[AM05] SrCaW2O8 (I-4) (remark: doubtful: it includes the strain energy of another functional's geometry): energy of mixing from SrWO4 and CaWO4 in the I41/a structure = 8.106 meV/atom